DFT results

Q: What does r²SCAN, with a core hole give for Sm₂As₄O₉ in P1̄ (element: As)?
A: The average As 3d5/2 binding energy (core-hole method) is 42.19 eV and the span of 3d5/2 XPS binding energies over all arsenic sites is 0.30 eV.